First-principles data

At the DFT (r2SCAN) level, ordered Zr₀.₅Ti₀.₅N (space group P6̄m2) (remark: doubtful: it includes the strain energy of another functional's geometry) shows a formation energy from the elements of -1.79 eV atom⁻¹.
At the DFT (r2SCAN) level, Sc₂O₂Te (space group P3̄m1) shows a formation energy from the elements of -2.97 eV atom⁻¹.
At the DFT-LDA level, YNiSb (space group F4̄3m) shows a formation energy from the elements of -1.00 eV atom⁻¹.
According to vdW-DF-cx, NbNi₂Zn (space group P4/mmm) has a formation energy from the elements of -0.27 eV atom⁻¹.
At the hybrid DFT (HSE06) level, Li₂HgSiSe₄ (space group I4̄) shows a formation energy from the elements of -0.84 eV atom⁻¹.
At the DFT (r2SCAN) level, PbVO2H (space group P4/mmm) (remark: not the ground state) shows a formation energy from the elements of -1.35 eV atom⁻¹.
According to TM, trititanium aluminide (space group I4/mmm) (remark: doubtful: it includes the strain energy of another functional's geometry) has a formation energy from the elements of -0.26 eV atom⁻¹. Measurements on Ti3Al (P63/mmc) find a formation enthalpy of -101.2 kJ/mol (from fcc Al and alpha-Ti).
At the SOGGA level, CdGa4P4Te (space group R3m) shows a formation energy from the elements of -0.27 eV atom⁻¹.
At the DFT (PBEsol) level, Zn₃Ga₂O₆ (space group R3m) shows a formation energy from the elements of -1.65 eV atom⁻¹.
At the DFT (PBEsol) level, Ir₂Al₂Ge (space group P3̄m1) shows a formation energy from the elements of -0.58 eV atom⁻¹.
At the MACE-MPA-0+D3(BJ) (machine-learned potential) level, TlIn3H4O4 (space group P1) shows a formation energy from the elements of -0.80 eV atom⁻¹.
According to r2SCAN+rVV10, ordered Ge₀.₄Si₀.₆ (space group R3̄m) has a formation energy from the elements of 0.01 eV atom⁻¹.
According to AM05, ordered MgS₀.₄Se₀.₄Te₀.₂ (space group R3m) has a formation energy from the elements of -1.14 eV atom⁻¹.
At the DFT-LDA level, SnTi₂Te₆ (space group C2/m) (remark: doubtful: it includes the strain energy of another functional's geometry) shows a formation energy from the elements of -0.46 eV atom⁻¹.
At the rVV10 level, WNi6Sn (space group P4/mmm) shows a formation energy from the elements of -0.09 eV atom⁻¹.
According to PET-MAD-S 1.6 (machine-learned potential), YZrCu2 (space group Amm2) has a formation energy from the elements of -0.16 eV atom⁻¹.
According to DFT (r2SCAN), TiRu₄Zn₂Ge (space group P4/mmm) has a formation energy from the elements of -0.32 eV atom⁻¹.
At the DFT (PBEsol) level, RbK2TeF (space group P4/mmm) shows a formation energy from the elements of -1.70 eV atom⁻¹.
At the rVV10 level, TiNi₆P₄ (space group P6̄m2) shows a formation energy from the elements of -0.49 eV atom⁻¹.
According to PET-OMat-S (machine-learned potential), ordered ZnSe₀.₅Te₀.₅ (space group Pmc2₁) has a formation energy from the elements of -0.58 eV atom⁻¹.
According to DFT (PBEsol), SnSi₄C (space group Imm2) has a formation energy from the elements of 0.35 eV atom⁻¹.
According to DFT-LDA, Y₂LaCu (space group P4mm) has a formation energy from the elements of -0.03 eV atom⁻¹.
According to TM, Cd₃GeN (space group Pm3̄m) has a formation energy from the elements of 0.49 eV atom⁻¹.
According to hybrid DFT (HSE06), InB4P5 (space group R3m) has a formation energy from the elements of -0.23 eV atom⁻¹.
At the DFT (PBEsol) level, NaRuF₆ (space group R3̄) (remark: doubtful: it relaxed to a cell whose proportions differ from the given one's by over 8%) shows a formation energy from the elements of -2.09 eV atom⁻¹.
According to rev-vdW-DF2, magnesium sulfate (space group I4̄) (remark: doubtful: it includes the strain energy of another functional's geometry) has a formation energy from the elements of -2.05 eV atom⁻¹. Experimentally, MgSO4 (Cmcm) has a formation enthalpy of -2.2195 eV/atom (298 K).
According to r2SCAN+rVV10, Ca₂Pt₂CoNiP₄ (space group C222) (remark: doubtful: it includes the strain energy of another functional's geometry) has a formation energy from the elements of -0.86 eV atom⁻¹.
According to DFT (r2SCAN), BaAlGaO₄ (space group Cc) has a formation energy from the elements of -2.88 eV atom⁻¹.
According to DFT (PBEsol), MgZrZn (space group P4/nmm) has a formation energy from the elements of -0.13 eV atom⁻¹.
At the DFT (PBEsol) level, CaNiAg (space group Imma) shows a formation energy from the elements of -0.16 eV atom⁻¹.
At the DFT (r2SCAN) level, Sr2GaO3H (space group I4mm) shows a formation energy from the elements of -2.24 eV atom⁻¹.
At the DFT-LDA level, ordered MoS₀.₅Se₁.₅ (space group C2/m) (remark: doubtful: it includes the strain energy of another functional's geometry) shows a formation energy from the elements of -0.53 eV atom⁻¹.